Crystal & Symmetry & Case & Functional & Remark & Result \\
\hline
Al₂Zr & P6/mmm, No. 191 & -1.5% [1-100] uniaxial strain & vdW-DF3-opt2 & - & density of states within about 0.2 eV of the Fermi energy 0.388 states/eV per atom; Fermi velocity averaged over the Fermi surface 6.277 10⁵ m/s; strain energy 2.109 meV per atom; uniaxial stress (tension positive) -2.657 GPa \\
In2Au2Ag & P-3m1 & - & DFT-LDA & doubtful: it includes the strain energy of another functional's geometry & E_form -0.17 eV/atom \\